ωB97M-V//ωB97X-D3(BJ) run on the gas-phase abstraction Al(C2H5)3 + O → Al(C2H4)(C2H5)2 + OH (remark: this method missed its lab check on activation energies; the saddle lies below the separated products) finished: activation enthalpy at 298 K (from separated reactants, triplet path) = -155.4 kJ/mol
r²SCAN on HSE06 geometries run on GaAs, Vac(Ga)-Te(As) associate, charge -1, spin 1/2, about Cs symmetry, nucleus: As with 3 Ga at 2.42 to 2.45 Å, 3.68 Å from the atom with the most spin, mean of 2 alike (remark: sensitive to the k-mesh) finished: quadrupole coupling eQVzz/h of ⁷⁵As = -55.1 MHz, net spin on the atom (in its Voronoi cell) = 0.050 electrons
DFT-r2SCAN run on NbC (space group Fm-3m, #225), point defect Sb(Nb) (remark: not checked against measurements) finished: solution energy (against bulk Sb and bulk Nb) = 6.11 eV
LAK on r²SCAN geometries run on amorphous gallium-zinc oxide (1:5 Ga:Zn), O atom (bonded to 1 Ga and 2 Zn; 3.27 Å from the defect) at interstitial H (charge +1; as a hydroxyl; nearest metals Zn at 2.4 Å, Zn at 2.5 Å, Zn at 2.5 Å, Zn at 2.6 Å and Zn at 2.8 Å) (remark: such values missed their lab check; a learned potential made the glass; includes a lasting rearrangement of the glass) finished: quadrupole coupling C_Q of ¹⁷O = 3.35 MHz
r²SCAN ΔSCF on HSE06 geometries run on atomistic model 2 of SiO2 on the (111) surface of silicon, O atom (bonded to 2 Si at 1.60 to 1.62 Å with an angle of 161°; 4.1 Å from the defect's centre; 1.9 Å into the amorphous SiO2 from the interface) at a Si dangling bond (backed by three Si, a centre of the Pb family) (charge 0; spin moment 1 μB; 1.1 Å into the Si from the interface) in a stack (remark: atoms' shifts narrowly missed their lab check; one small model of the interface; the mean of any spin-split line) finished: core-level O 1s binding-energy shift (relative to the mean line inside the amorphous SiO2 without the defect) = -0.47 eV
DFT-HSE06 run on O vacancy with added F near the Al2SiO5/GaN(0001) interface, 0.8 Å into the amorphous Al2SiO5 from interface 1, the Ga face, (0001), of GaN against Al2SiO5 (remark: one site in one model) finished: net spin moment (charge state +1) = 0.00 μB, length of the F atom's shortest bond, to Al (charge state +1) = 1.875 Å, intrinsic atomic orbital (IAO) charge of the F atom (charge state +1) = -0.47 e
HSE06-D3(BJ)//r²SCAN+rVV10 run on fluorinated monoclinic ZrO2(-111) surface at a F coverage of 18.0 nm⁻², reaction ZrBr3* + F* + SiBr4(g) → ZrBr4* + SiFBr3(g) at a top Zr atom (originally bonded to 6 F; already out on the surface, 6.4 Å from its lattice site), in a rebuilt form of the surface, 1.33 nm² cell (remark: not checked against measurements; a state may be metastable; the surface has many rebuilt forms, and lower ones may exist; the surface is metastable, as it has a lower form) finished: reaction energy of the ligand's uptake = -0.11 eV
harmonic transition-state theory on optB88-vdW//rev-vdW-DF2 run on the reaction Ni(CH2CHCH2)(Cp)* → Ni(CH2CHCH2)* + (Cp)* on Al/Ni-terminated NiAl(110) precovered with 5.3 CH3 per nm², 0.94 nm² cell (remark: the same calculation in rev-vdW-DF2 missed its lab check on clean surfaces' barriers; the saddle has no imaginary mode on a rigid slab; a lower path may have been missed; DFT didn't follow the whole path; may be too fast, as any rise to the separated fragments isn't counted) finished: log10 of the forward rate constant in s⁻¹ (200 °C) = 0.6, log10 of the forward rate constant in s⁻¹ (300 °C) = 2.7, log10 of the forward rate constant in s⁻¹ (400 °C) = 4.1, log10 of the reaction probability per collision from the gas (300 °C, if the layer doesn't block it) = -7.2
DFT-PBEsol run on Si(001)-2×1 with all other surface sites capped by H, band of the bend of H bonded to two Si (mixed with the bend of SiH bonded to two Si; the higher in wavenumber of 2 such; one mode per cell) at the reacting site after the step Cl* + H* → HCl(g) (with both atoms from the first of two neighbouring top atoms that aren't dimerised (SiH-Cl and SiH-H); each site atom also has an outer H), 2.4 nm² cell (remark: not checked against measurements; the product may have lower forms) finished: infrared intensity (per cell, field normal to the surface) = 0.1 km/mol
rev-vdW-DF2 run on alpha-cristobalite SiO2 (101) surface carrying 4.9 × 10¹⁴ single silanols/cm², band of the O-H stretch of OH bonded to Hf and Si (one mode per cell) at the reacting site after the step O-Hf(OMe)3* + H2O → O-Hf(OH)(OMe)2* + MeOH (earlier: Hf(OMe)4 monomer binds at O-H and loses OMe as MeOH), 1.6 nm² cell (remark: the product may have lower forms) finished: mean length of the stretching bonds = 0.979 Å
LAK on r²SCAN geometries run on a-In–Ga–Zn–O with cation ratio In:Ga:Zn = 3:2:1, O atom (bonded to 3 In and 1 Zn; 3.57 Å from the defect) at an O vacancy with one H 2.9 Å away (charge -1; as H on metal; the missing O was bonded to 1 In, 1 Ga and 2 Zn; the metals nearest to the vacant site are Ga at 1.7 Å, In at 1.9 Å, Zn at 2.2 Å, Zn at 2.3 Å and In at 3.6 Å) (remark: such values missed their lab check; a learned potential made the glass; it may ionize in a larger cell; metals trap two of the electrons, and in HSE06 such forms are almost never as stable as charge +1) finished: quadrupole coupling C_Q of ¹⁷O = 2.05 MHz
HSE06 + one-dimensional multiphonon theory run on baddeleyite-type HfO2, H(i)-Ca(Hf) associate, net spin 1 μB at charge +2 and 0 μB at charge +1 (remark: the same atoms are lower as another defect; the host also self-traps holes; from an extrapolated curve; such values missed their lab check badly, and real capture can be far faster) finished: direct multiphonon capture cross-section at 300 K (hole capture at charge +1) = 5.4e-19 cm², direct multiphonon capture cross-section at 150 K (hole capture at charge +1) = 3.6e-21 cm², direct multiphonon capture cross-section at 450 K (hole capture at charge +1) = 5.3e-18 cm², direct multiphonon capture coefficient at 300 K (hole capture at charge +1) = 3.6e-12 cm³/s, activation energy of the capture cross-section near 300 K (hole capture at charge +1) = 0.16 eV
transition-state theory on PBEsol run on a single Ir adatom at a close-packed step of Nb(110) (remark: the same calculation in r2SCAN+rVV10 missed its lab check on barriers; the adatom is metastable, as it's lower once it enters or rearranges the surface; the prefactor is assumed, and may be tenfold off) finished: rate per path of descending the step by exchange (25 °C) = 260000 s⁻¹, rate per path of descending the step by exchange (100 °C) = 5.7e+06 s⁻¹, rate per path of descending the step by exchange (250 °C) = 1.9e+08 s⁻¹, rate per path of descending the step by exchange (400 °C) = 1.3e+09 s⁻¹
ωB97X-D3(BJ) run on the transition state of the gas-phase protolysis Ta(CH3)3Cl2 + N2H4 → Ta(NH2NH)(CH3)2Cl2 + CH4, singlet path finished: H-C distance (forming bond) = 1.43 Å, H-C Mayer bond order (forming bond) = 0.43
r²SCAN-D4//rev-vdW-DF2 run on sublimation 1/2 Zn2(C6H19N4Si)2(hmds)2(s) → ZnC12H37N5Si3(g) (C6H19N4Si has SMILES CN(C)[Si]([NH-])(N(C)C)N(C)C), molecular crystal, space group P21/c, 2 formula units per primitive cell (remark: the same calculation in rev-vdW-DF2 missed its lab check on differences between like compounds) finished: static sublimation energy (no vibrations) = 155.9 kJ/mol, sublimation enthalpy at 298 K (estimated as the static energy minus 2RT) = 151.0 kJ/mol
DD-r²SCAN run on C (space group Fd-3m), N on C's site, net spin 1 μB at charge 0 and 0 μB at charge -1 (remark: such values missed their lab check) finished: relaxation energy (charge 0, from the geometry of charge -1) = 0.32 eV, Huang Rhys factor (charge 0, from the geometry of charge -1) = 3.5, effective phonon energy (charge 0, along the 0/-1 configuration coordinate) = 91 meV, relaxation energy (charge -1, from the geometry of charge 0) = 0.33 eV, Huang Rhys factor (charge -1, from the geometry of charge 0) = 3.6, effective phonon energy (charge -1, along the 0/-1 configuration coordinate) = 90 meV